{"formula": "4H-silicon carbide", "sg": "P6_3mc, No. 186", "case": "Si-site vacancy (V_Si), at a hexagonal (h) Si lattice site, total spin moment 2 μB in the 0 charge state and 3 μB in the -1 charge state, a metastable rather than ground state in the 0 charge state", "xc": "HSE06", "remark": "may be a broken-symmetry spin state", "ΔQ (0/-1) [amu^½ Å]": 0.67, "maximum ionic displacement between the 0 and -1 charge states [angstrom]": 0.06}
{"formula": "intact O2 molecule in the interstitial space of amorphous In–Ga–Zn oxide (In/Ga/Zn = 10/1/1)", "case": "vs. gas-phase O2, Fermi level set to the CB edge, site by a void, relaxed structure for q = 0: triplet O2, zero metal coordination on each O", "xc": "HSE06", "remark": "a learned potential made the glass; not checked against measurements, and a related check on crystals missed; without dispersion; one site in one model; includes a lasting rearrangement of the glass", "formation energy in charge state -2 [eV]": 0.72}
{"formula": "amorphous SiO2 with 4.1 OH per nm²", "case": "etch step (*O)2SiF2 + HF(g) + MeOH(g) → (*O)SiF3 + *OH + CH3OH(g) (HF breaking the Si-O back bond, with MeOH as the proton's relay; once the site has reacted with 1 HF), at the Si that starts bonded to F at 1.57, F at 1.58, O at 1.60 and O at 1.61 Å, whose 1.61 Å bond breaks, 1.45 nm² cell", "xc": "transition-state theory on rev-vdW-DF2//r²SCAN+rVV10", "remark": "r2SCAN+rVV10 missed its lab check on barriers; a higher saddle may lie on the way; one patch of a glass that a learned potential made; one site of one small amorphous model; the products lie above the transition state; the surface is metastable, as it has a lower form", "log10 k (k in s⁻¹, reaction from the adsorbed state, 25 °C)": 1.3, "log10 k (k in s⁻¹, reaction from the adsorbed state, 250 °C)": 5.7, "log10 k (k in s⁻¹, reaction from the adsorbed state, 600 °C)": 8.0}
{"formula": "amorphous Si3N4 with 4.3 NH2 and 4.3 NH per nm²", "case": "reaction butanal → C4H8O* (in which the surface's Si-N bond parts), 1.16 nm² cell", "xc": "r²SCAN+rVV10", "remark": "one patch of a glass that a learned potential made; the slab has a lower form", "dTS(O–Si) of the bond formed in the reaction [angstrom]": 2.53, "dTS(C–N) of the bond formed in the reaction [angstrom]": 1.55, "dTS(Si–N) of the bond cleaved in the reaction [angstrom]": 1.89, "lower bound on the imaginary frequency of the transition state [1/cm]": 144, "ZPE(TS) − ZPE(separated reactants) [eV]": 0.10}
{"formula": "polar orthorhombic (Pca21) ZrO2 with Te on 3.12% of the cation sites", "case": "stress-free, one quasi-random Zr31TeO64 cell, uniform polarization reversal with the polar and spacer layers swapping roles", "xc": "r²SCAN", "remark": "not checked against measurements; another path to the same state is lower", "barrier height for polarization switching [meV per formula unit]": 81.9}
{"formula": "bare Ru(0001) surface", "case": "reaction Ru(EtCp)2 → C14H17Ru* + H* (by C-H scission; Ru(EtCp)2 = bis(ethylcyclopentadienyl)ruthenium) at a full inhibitor layer of ethanol (bound by EtOH → C2H5O* + ½ H2; 5.7 per nm²), less one molecule per cell,, surface cell area 1.57 nm², p = 10 Pa", "xc": "transition-state theory on r²SCAN+rVV10", "remark": "not checked against measurements; an unconfirmed saddle; assumes that the H is carried off; the inhibitors move aside, over an unknown barrier; with estimated vibrations", "lg(r_net / s⁻¹) per site, competing pathways excluded, T = 150 °C": 0.2, "lg(r_net / s⁻¹) per site, competing pathways excluded, T = 250 °C": -0.2, "lg(r_net / s⁻¹) per site, competing pathways excluded, T = 350 °C": -0.4}
{"formula": "Mg and Ti co-doped wurtzite AlN (16.7% and 16.7% of cation sites, respectively)", "case": "(0001)-oriented film at +3% biaxial strain, single Al32Mg8Ti8N48 special quasirandom structure", "xc": "GGA-PBEsol", "remark": "not checked against measurements", "cell length a [angstrom]": 3.289, "lattice parameter c [angstrom]": 4.815}
{"formula": "gaseous Rh(acac)2", "case": "name: bis(acetylacetonato)rhodium", "xc": "ωB97M-V without VV10//ωB97X-D3(BJ)", "dipole moment μ [D]": 0.00}
{"formula": "the gas-phase dissociation GeCl3(OMe)⁻ → GeCl3 + OCH3⁻", "xc": "ωB97M-V//ωB97X-D3(BJ)", "remark": "not checked against measurements", "energy of dissociation at 0 K [eV]": 3.74}
{"formula": "oxygen vacancy (V_O) in amorphous indium zinc oxide with In:Zn = 1:2", "case": "structure 1, 156 atoms per cell", "xc": "HSE06", "remark": "a learned potential made the glass; not checked against measurements; the RPA puts such levels lower in energy", "(+2/0) charge transition level below the conduction band minimum, between the most stable site of each charge state [eV]": -0.49}
{"formula": "IrCp(CO) adsorbed on Ir(211)", "xc": "RPBE//rev-vdW-DF2", "remark": "the same calculation in rev-vdW-DF2 missed its lab check", "formation energy taking Ir(s), CH4(g), H2O(g) and H2(g) as the reference states [eV]": 6.56}
{"formula": "H-covered Si(001)-2×1 with rebonded SB steps", "case": "reaction Si3H8(g) + H* → Si2H5* + SiH4(g) (exchange with a surface group; the molecule's Si atom gives one of its own H atoms to the leaving group, and takes the surface's) at a surface Si atom that is rebonded to a step, 4.73 nm² cell", "xc": "ωB97M-V//r²SCAN+rVV10", "remark": "not checked against measurements", "precursor-state adsorption energy before reaction (negative = bound) [eV]": -0.59, "reaction energy ΔE, separated reactants → separated products [eV]": -0.48, "energy of the adsorbed products relative to the separated reactants, before desorption [eV]": -0.81, "E_des (product) [eV]": 0.33}
{"formula": "LaRh3B2", "sg": "P6/mmm", "case": "r2SCAN structure", "xc": "PBEsol + Boltzmann transport with a constant mean free path", "remark": "the same calculation in r2SCAN missed its lab check; so anisotropic that a polycrystal's value can lie far from the mean", "single-band carrier concentration at 295 K from the absolute value of the mean RH [×10²² cm⁻³]": 1.74, "μ_Hall/ℓ (T = 295 K, MFP ℓ in nm) [cm²/(V s)]": 3.35}
{"formula": "gas-phase dissociative ionization e⁻ + Ni(MeCp)(OH) → Ni(OH)⁺ + MeCp + 2 e⁻", "xc": "ωB97M-V//ωB97X-D3(BJ)", "remark": "not checked against measurements", "thermochemical reaction threshold ΔE(0 K) [eV]": 11.73}
{"formula": "non-crystalline In–Ga–Zn oxide with [In]:[Ga]:[Zn] = 3:1:2", "case": "O atom (bonded to 3 In; 2.97 Å from the defect) at an O vacancy (charge +2; the missing O was bonded to 3 In and 1 Zn; nearest metals Zn at 1.9 Å, In at 1.9 Å, In at 2.6 Å, In at 2.9 Å and In at 3.0 Å)", "xc": "r²SCAN", "remark": "not checked against measurements; a learned potential made the glass; without the cell's charged background, about 0.2 eV higher per unit of positive charge; with the core hole its sign may differ", "O 1s binding energy shift in the initial-state approximation, relative to the O mean in the pristine film [eV]": -0.11, "initial-state O 1s core-level shift (CLS) from the same atom's binding energy in the pristine structure [eV]": -0.05}
{"formula": "diffusion of the Ni vacancy in bulk CsCl-type NiAl", "xc": "GGA-PBEsol", "remark": "not checked against measurements", "migration energy [eV]": 2.64}